Task: estimate the r²SCAN+rVV10 result for C11H13N2O2PS (P-1, no. 2).
Answer: VB1–VB2 splitting 0.00 eV

Q: What does r2SCAN meta-GGA give for Sc2Ni3Al5 (Cmc2_1, no. 36)?
A: The unscreened Drude ħω_p is 3.62 eV, the minimum principal-axis bare plasma energy ħω_p,min is 1.96 eV, the first (lowest) plasmon energy is 16.27 eV, the −ε′/ε″ (633 nm) is 0.03, the solar energy absorption of an opaque layer is 40 % and the visible light transmittance of a 10 nm film is 24 %.

Task: estimate the r²SCAN+rVV10 result for Cd4BeSe5 (I-4, no. 82).
Answer: slope of Eg versus pressure 47.2 meV/GPa, calculated dE_g/d ln V -2.76 eV, calculated direct-gap volume deformation potential aV -2.76 eV and bulk modulus under hydrostatic loading 58.5 GPa

Q: What does r²SCAN+U give for BaFeSi4O10 (P2_12_12, no. 18)?
A: The splitting between the top valence band and the next same-spin band is 0.00 eV and the depth of the opposite-spin valence-band top below the VBM is 0.52 eV.

Task: estimate the r²SCAN + SOC result for CuScSnTeSe2 (Cmcm, no. 63).
Answer: r²SCAN energy gap with spin-orbit interaction 0.00 eV

Q: What does r²SCAN+rVV10 give for Ba2US6 (P4_2/nmc, no. 137)?
A: The E_hull is 0.0 meV/atom, the cohesive energy per atom is 4.99 eV per atom, the volumetric mass density is 5.02 g cm⁻³ and the formation energy E_f calculated with spin–orbit coupling (SOC) is -1.781 eV per atom.

Task: estimate the r2SCAN meta-GGA result for TaNb2Rh5 (Pbam).
Answer: ΔEf -0.51 eV per atom

Q: What does r2SCAN meta-GGA give for Ru-99 Moessbauer spectrometry of MgRu2P2 (I4/mmm, no. 139)?
A: The δ(Ru) relative to metallic Ru is -0.42 mm/s, the Ru quadrupole interaction eQV_zz is -0.01 mm/s, the Vzz at the Ru nucleus is -0.089 ×10²¹ V/m² and the η of the EFG at Ru is 0.00.